S in place of one Co atom 2.1 Å below the Al/Co-terminated CoAl(110) surface, S relaxes off the site; rev-vdW-DF2 (remark: this method missed its lab check on pure metals; metastable, as a structure with a displaced host atom lies lower); S-for-Co replacement energy (reservoirs: gaseous H₂S minus H₂, ferromagnetic bulk Co) 1.31 eV; segregation energy relative to the equivalent site 4.1 Å below the surface (negative if this site is favored) -1.31 eV
m-ZrO₂, Al at the Zr position next to C at the O position, charge +2, spin 1/2, on the O site with 3 Zr at a mean 2.09 Å, about C1 symmetry, nucleus: Zr with 7 O at 2.08 to 2.30 Å, 3.21 Å from the atom with the most spin; DD-PBE0 on HSE06 geometries (remark: the isotropic part is numerically unsure by about 3 MHz; the isotropic part lacks core polarization); isotropic ⁹¹Zr HFCC -22.6 MHz
InN (space group P6₃mc), wurtzite structure, in shear on (10-10) along [-12-10], other stresses relaxed; r²SCAN (remark: not checked against measurements); γ_eng at τ_peak 24.5 %
non-crystalline La₂Si₂O₇, reaction La-O + CH3OH → La-OCH3 + H-O of one molecule with one La-O bond, mean over 2 typical bonds; PBE0-D3(BJ) on r2SCAN+rVV10 geometries (remark: barely checked against measurements; a learned potential made the glass; probably about 0.2 eV too low, to judge by coupled cluster on molecules; the search is unsure in glasses with a metal; the molecule may have easier ways to react); ETS (vs. free gas + empty glass) 1.70 eV
amorphous indium gallium oxide with an atomic In:Ga ratio of 1:2, Ga atom (bonded to 6 O; to 5 O without the defect; 3.86 Å from the defect) at an O vacancy holding one H (charge -1; as H on metal; the missing O was bonded to 1 In and 3 Ga; nearest metals Ga at 1.7 Å, Ga at 1.9 Å, Ga at 2.2 Å, In at 2.5 Å and Ga at 3.4 Å); HSE06 on r2SCAN geometries (remark: such values missed their lab check; a learned potential made the glass; it may ionize in a larger cell; metals trap two of the electrons, and in HSE06 such forms are almost never as stable as charge +1); ⁷¹Ga quadrupole coupling C_Q (eQV_zz/h) 14.5 MHz
4H-SiC (space group P6₃mc), Al at the Si position next to a Si-on-C antisite defect, 4H polytype, charge +1, on the Si site with 4 C at 1.88 to 1.89 Å and the C site with 4 Si at 1.89 Å, atom: C with 3 Si at 1.86 to 1.92 Å and 1 Al at 1.92 Å, 1.9 Å from the defect; HSE06 ΔSCF on r2SCAN geometries (remark: such values missed their lab check); C 1s XPS chemical shift vs. the equivalent site in the defect-free crystal 0.09 eV; C 1s BE shift referenced to the mean over C sites in the pristine host 0.06 eV
pyridine adsorbed on bare Si(111), with adatoms and rest atoms (2×2), coverage 0.65 per nm², intact; r2SCAN+rVV10; shortest C-Si bond length between adsorbate and surface 2.04 Å; shortest N-Si bond length between adsorbate and surface 1.81 Å; largest Δd(C-C) on adsorption 0.098 Å; largest adsorption-induced change in C-N bond length 0.073 Å
a free-standing (010) film of 6 cation layers cut from non-polar orthorhombic (Pbcn) HfO2, indexed on a 4.9 × 5.7 × 5.2 Å cell, with 1 H2O taken up on each face per 25 Å² cell; HSE06 on r2SCAN+rVV10 geometries (remark: not checked against measurements; it may have no barrier to the lower form; only metastable); relative energy ΔE taking the bulk m-phase (P21/c) and isolated H₂O at 0 K as zero 235.4 meV per cation
zinc-blende InP (space group F-43m), Si on In's site next to interstitial H, charge 0, atom: P with 1 Si at 2.30 Å and 3 In at 2.59 Å, 2.3 Å from the defect; HSE06 ΔSCF on r2SCAN geometries (remark: such values missed their lab check, which had only other elements; one k-point can split like atoms by about 0.3 eV); P 2p core-level shift relative to the perfect crystal 0.28 eV
the reaction SiH3Cl* → SiH3* + Cl* on Ni/Si-terminated NiSi(111) precovered with 2.6 PF3 per nm², 1.16 nm² cell; harmonic transition-state theory on optB88-vdW//rev-vdW-DF2 (remark: the same calculation in rev-vdW-DF2 missed its lab check on clean surfaces' barriers); common logarithm of the rate constant of the back reaction in s⁻¹ per site, at 300 °C and unit coverages -5.0
HfZrO4 (space group Pc), Ta on Hf's site next to Y on Zr's site, polar orthorhombic phase, Hf and Zr in alternate (001) planes, charge 0, atom: O with 1 Ta at 1.96 Å, 1 Zr at 2.16 Å and 1 Y at 2.19 Å, 2.0 Å from the defect; r²SCAN; net Bader charge on O in the ground state -1.28 e; defect-induced change in the Bader charge on oxygen 0.04 e
cubic Y₂O₃, N at the O position next to N at the O position, charge +3, C1 symmetry, local vibrational mode: the only one, mainly a stretch of N-N; r²SCAN (remark: its lab check passed, but had no case like this); Δω_harm (¹⁴N → ¹⁵N at both defect N sites) -63.6 cm-1
SiO2 on the polar faces of GaN, Ga atom (bonded to 1 F at 1.77 Å and 3 N at 1.93 to 1.96 Å; bonded to the added F; 0.8 Å into the GaN from the interface at the Ga face (0001) of GaN) at an O vacancy with added 2 F (charge 0; 0.9 Å into the amorphous SiO2 from the interface at the Ga face (0001) of GaN) in a stack; HSE06 ΔSCF (remark: atoms' shifts narrowly missed their lab check; one small model of the interface); Ga 2p XPS chemical shift relative to the average binding energy inside defect-free GaN 0.00 eV
TiSi₂ (space group Fddd), vacancy-mediated Ir diffusion, starting from Ir on Si's site and a vacancy of Si, whose lowest pair has Ir moved to Ti's site, axes a < b < c, rich limits set by the pure elements or spontaneous vacancies, ignoring other compounds; PBEsol on r2SCAN geometries (remark: the same calculation in r2SCAN missed its lab check; diffusion in real samples may be far faster); activation energy for diffusion including vacancy formation in the titanium-rich limit 2.07 eV; activation energy for diffusion including vacancy formation in the silicon-rich limit 3.07 eV
Ag/Os(0001) (single adatom, B step, triangular microfacet); transition-state theory on PBEsol with r2SCAN+rVV10's prefactor (remark: the same calculation in r2SCAN+rVV10 missed its lab check on barriers; only a scale, as the barrier is under 3 kT); per-path rate constant for adatom hopping on the terrace at 250 °C 1.4e+11 s⁻¹; per-path rate constant for adatom hopping on the terrace at 400 °C 2.3e+11 s⁻¹
clean MgO(100) slab, ligand transfer O* + COF2 → O-COF* + F*, which hands F to a top Mg atom (originally bonded to 5 O), 1.41 nm² cell; r2SCAN+rVV10 (remark: the saddle may be that of another motion); Bader atomic charge of the reacting magnesium atom in the transition-state structure 1.76 e; Bader atomic charge of the reacting oxygen atom in the transition-state structure -1.44 e; Bader atomic charge of the reacting carbon atom in the transition-state structure 2.40 e; Bader atomic charge of the reacting fluorine atom in the transition-state structure -0.92 e